First-principles data

compound  case  method  remark  result
free-standing Hf0.5Zr0.5O2 slab (parent phase: tetragonal P42/nmc, orientation: (100), cation layers: 8)  clean (2×1) surface unit cell, Hf planes alternating with Zr planes, indexed to a 3.6 × 3.6 × 5.2 Å bulk cell  r2SCAN+rVV10  not checked against measurements; it may have no barrier to the lower form; only metastable  eff. coordination no., cation layer 7 from the higher-vacuum-level side 6.3; eff. coordination no., cation layer 8 from the higher-vacuum-level side 5.5
a free-standing (110) film of 8 cation layers cut from polar orthorhombic (Pca21) HfO2  polar axis c, with 1 NH3 taken up on each face per 36 Å² cell  r2SCAN+rVV10  not checked against measurements  average M–NH2 bond length for surface NH2 coordinated to 2 cations 2.30 Å; mean QTAIM charge of surface NH2 with 2 nearest-neighbour cations -0.62 e; ⟨M–O⟩ bond length of 3-coordinated surface O atoms 2.09 Å; mean Bader charge of 3-coordinate oxygen at the surface -1.31 e; average bond length of surface OH bonded to 1 metal atom 1.97 Å; avg. OH Bader charge (at the surface, bound to 1 cation) -0.67 e
the gas-phase dissociative ionization e⁻ + ZrCpH2 → ZrH2⁺ + Cp + 2 e⁻  -  B2GP-PLYP-D3(BJ)//ωB97X-D3(BJ)  not checked against measurements  thermochemical onset at 0 K 11.82 eV
clean ruthenium (0001) surface  reaction W(CO)5* → W(CO)4* + CO* (further dissociation; following W(CO)6 → W(CO)5* + CO*; the grafted W is bonded to four Ru of the surface), slab model with a 1.01 nm² lateral cell  r2SCAN+rVV10  not checked against measurements; the saddle may be that of another motion  activation energy from an intermediate 0.33 eV; barrier for the reverse reaction 0.05 eV; overall activation energy, largest rise from any state to a later one 0.33 eV
the reaction Ni(tmeda)Cl2(g) + 11/3 AlH3(N(CH3)3)(g) → NiAl3(s) + 2/3 AlCl3(g) + tmeda(g) + 11/3 N(CH3)3(g) + 11/2 H2(g)  tmeda: tetramethylethylenediamine  RPBE//rev-vdW-DF2  this method missed its lab check, putting depositions too far uphill  reaction energy without zero-point or thermal corrections -3.95 eV; reaction free energy at 200 °C with each gas at 1 bar -7.99 eV; reaction free energy at 300 °C with each gas at 1 bar -8.77 eV; reaction free energy at 400 °C with each gas at 1 bar -9.54 eV
adsorbate-free Si(100) with buckled Si-Si dimers in a p(2×2) arrangement  Si atom (bonded to N and 3 C; one of 2 alike) of intact adsorbed SiMe3(NHSiMe3), adsorption density 0.85 nm⁻²  r2SCAN ΔSCF on r2SCAN+rVV10 geometries  not checked against measurements; at best metastable, as a reacted form is lower  core-level Si 2p3/2 binding-energy shift (relative to Si bonded to N and 3 C in gaseous SiMe3(NHSiMe3)) 0.78 eV; initial-state part of the Si 2p3/2 shift (relative to Si bonded to N and 3 C in gaseous SiMe3(NHSiMe3)) 2.26 eV; final-state (screening) part of the Si 2p3/2 shift (relative to Si bonded to N and 3 C in gaseous SiMe3(NHSiMe3)) -1.48 eV
bare Mo(110)  MoCl5 adsorbed on a full inhibitor layer of acetone (bound by acetone → C3H5O* + ½ H2; 4.6 per nm²), 1.54 nm² cell  r2SCAN+rVV10  not checked against measurements; the adsorbed precursor is ionized, so this holds only at about one per cell  molecular adsorption energy (negative if bound) -1.88 eV
antipolar orthorhombic (Pbca) Hf0.25Zr0.75O2 with uncompensated vacancies on 6.25% of the O sites  stress-free, one quasi-random Zr24Hf8O60 cell  HSE06 on r2SCAN+rVV10 geometries  not checked against measurements  calculated VBM–CBM gap (counting any defect levels) 2.10 eV
Cl⁻ formation from gaseous TiH3Cl by electron-induced ion-pair dissociation, leaving a rearranged TiH3⁺ fragment  -  PBE0-D3(BJ)//ωB97X-D3(BJ)  not checked against measurements  thermochemical onset at 0 K 7.92 eV
individual Cu adatom on W(110) at +3% (tensile) in-plane biaxial strain  -  r2SCAN+rVV10  -  shortest distance to an W atom at the most stable adsorption site 2.48 Å; height h at the preferred adsorption site, above the top atom of the clean surface 1.80 Å; QTAIM (Bader) charge at the minimum-energy site -0.28 e; size of the adatom's Hirshfeld spin moment at its lowest-energy binding site 0.00 Bohr magnetons
process SOBr(g) + e⁻ → SBr(g) + O⁺(g) + 2e⁻  -  PBE0-D3(BJ)//ωB97X-D3(BJ)  not checked against measurements  thermochemical onset at 0 K 18.51 eV
a-InGaZnO4 (cooling rate 270 K/ps)  O atom (bonded to 1 In and 2 Ga; to 1 In, 1 Ga and 1 Zn without the defect; 2.31 Å from the defect) at an O vacancy holding one H (charge -1; as H on metal; the missing O was bonded to 2 In and 2 Ga; nearest metals Ga at 2.1 Å, In at 2.4 Å, Ga at 2.4 Å, In at 2.8 Å and In at 3.2 Å)  LAK on r2SCAN geometries  such values missed their lab check; a learned potential made the glass; it may ionize in a larger cell; metals trap two of the electrons, and in HSE06 such forms are almost never as stable as charge +1; includes a lasting rearrangement of the glass  ¹⁷O quadrupolar coupling constant C_Q 5.02 MHz